First-principles data

When the third transition state for cleavage of the Si–Ge bond in the SiGe cluster model SiH₂(GeH₃)-GeH₃ by OH⁻ in aqueous solution (no further explicit waters, etchant at 1 mol/L, associative path; at this point: H transfer) is calculated with ωB97M-V/SMD//B3LYP-D4, the intrinsic atomic orbital (IAO) charge on the Si center is 0.91 e and the charge of the departing Ge atom in the intrinsic atomic orbital basis is -0.05 e.
We ran DFT-LDA on rock-salt SrO with 4 Ba for Sr in 16 formula units (one quasi-random cell, stress-free, space group P1, pseudocubic axes a ≤ b ≤ c, single domain at 0 K and fixed strain) (remark: not checked against measurements) and found that its a-axis relative permittivity between −1 and +1 MV/cm is 31.7, its induced polarization along the a axis at E = 1 MV/cm is 2.72 μC/cm2 and its energy-storage density W at E = 1 MV/cm (E ∥ a) is 1.35 J/cm³.